* KTlHg2Sb2 (P-3m1): vdW-DF2 lowest optical phonon at the zone centre (negative if imaginary) 16.84 cm⁻¹
* SnGe2Si3N8 (Cc): DFT-PBEsol lowest optical phonon at the zone centre (negative if imaginary) 98.93 cm⁻¹, mean electronic relative permittivity 4.898, long-wavelength refractive index (mean over directions) 2.213
* Ba2SrZr2SnO9 (P-3m1): SevenNet-0 (machine-learned potential) lowest optical phonon at the zone centre (negative if imaginary) -78.12 cm⁻¹
* CTe2 (Cmce): HSE06+D3 lowest optical phonon at the zone centre (negative if imaginary) 17.68 cm⁻¹
* HgSnSe (P3m1): DFT-r2SCAN lowest optical phonon at the zone centre (negative if imaginary) 57.75 cm⁻¹
* Pb2Sb2Te3S2 (Cm): MACE-MPA-0 (machine-learned potential) lowest optical phonon at the zone centre (negative if imaginary) -117.1 cm⁻¹
* Zr2Nb2Si3 (C2/m): PET-OMat-S (machine-learned potential) lowest optical phonon at the zone centre (negative if imaginary) 128.9 cm⁻¹
* LiTi2PbO6 (C2/c): MACE-MPA-0 (machine-learned potential) lowest optical phonon at the zone centre (negative if imaginary) -166.0 cm⁻¹